Calculated properties

tetragonal SrGaAlSe4 (P4/nbm); r²SCAN; atomic volume 27.1 Å³/atom
antiperovskite Ca3BiN (Pm-3m), (100) surface; r²SCAN (remark: on (100), nearest to Ca and N); activation barrier Ea for H2(ads) dissociation calculated with the r2SCAN functional 0.01 eV; H2 dissociation TS energy (r2SCAN) -0.11 eV; final-state energy for H2 dissociation onto adjacent sites (r2SCAN) -2.25 eV
Fe8Al3 (R-3m); r2SCAN+rVV10; magnetic moment per atom 1.76 μB/atom
tetragonal Cu2CrSe4 (P-42m), orbitals: Cr Cu Se; r2SCAN+rVV10; Se p-orbital character of the CBM in the freestanding monolayer 14 %